compound, space group, theory, Curie-Weiss temperature θCW [K]
C4H9CuNO3, P21/c, r2SCAN+rVV10, -113
CaLa9Cr5Ti5O30, P1, DFT-r2SCAN, -187